DFT results

When a surface Ru atom (bonded to H and 9 Ru; level with the adsorbate-free surface's top heavy atom; one of 4 alike) beside intact adsorbed Hf(NEt2)4 on adsorbate-free Ru (0001) facet (adsorbed at an areal density of 0.63/nm²) is calculated with r²SCAN+rVV10, the bond length d(Ru-H) is 1.99 angstrom, the min. Ru-Ru bond distance is 2.55 angstrom and the upper end of the Ru–Ru bond-length range is 2.72 angstrom.